First-principles data

At the r²SCAN+rVV10 level, MgZn<sub>2</sub>Cl<sub>6</sub> (C2/m, #12) (remark: doubtful) shows a hole mass (harmonic mean over directions) of 1.504 m_e.
According to DFT-HSE06, Mg<sub>2</sub>BeZn<sub>2</sub>Te<sub>5</sub> (I-4m2, #119) ([110] axis strained uniaxially by -1.6%) has a lattice constant a of 4.302 Å, a lattice constant c of 31.51 Å, a density of 4.708 g/cm³, a mean distance to the nearest neighbour of 2.643 Å, a shortest distance from Be to its first shell of neighbours of 2.515 Å and a longest distance from Be to its first shell of neighbours of 2.515 Å.
According to HSE06+BSE, Cs<sub>4</sub>BiAsO<sub>5</sub> (Cm, #8) has a binding energy of the lowest direct exciton of 1.085 eV, an energy of the lowest bright exciton of 2.602 eV and an onset of strong absorption (10 per μm) of 2.520 eV.
According to DFT-r2SCAN, MgNiGa (I4mm, #107) has a bulk modulus of 90 GPa.